We ran LDA on InAl2As2Sb(100) [Imm2] (4.2 Å thick layer) and found that its conduction band minimum below the vacuum level is 3.9 eV.

When HgP4(010) [P21/c] (7.8 Å thick layer) is calculated with HSE06@PBE, the conduction band minimum below the vacuum level is 4.2 eV.